Calculations on a Pd substitutional on Mg in MgZnSe2 [P-4m2, tetragonal] (ordered alloy, chemical potentials referenced to the elemental phases) with r2SCAN+rVV10 with HSE06 band edges (remark: not checked against measurements) yield a formation energy with Fermi level in mid gap of 3.82 eV and a most stable charge with Fermi level in mid gap of 0.00 e.
With rev-vdW-DF2 with HSE06 band edges, we obtain for a P substitutional on Al in InAl3As4 [P-43m, cubic] (ordered alloy, chemical potentials referenced to the elemental phases) (remark: not checked against measurements) a formation energy with Fermi level in mid gap of 2.79 eV and a most stable charge with Fermi level in mid gap of 0.00 e.
Calculations on Pb on Al's site in Al2SbAs [P-4m2] (an ordered alloy, with the pure elements as reservoirs) with rev-vdW-DF2 with HSE06 band edges (remark: not checked against measurements) yield a formation energy with Fermi level in mid gap of 1.58 eV and a most stable charge with Fermi level in mid gap of 1 e.
Calculations on an In substitutional on Pb in B1 PbSe (Δμ_i = 0 for all elements, relative to the elemental phases) with r2SCAN+rVV10 with HSE06 band edges (remark: not checked against measurements) yield a formation energy with Fermi level in mid gap of 0.29 eV and a most stable charge with Fermi level in mid gap of 1 e.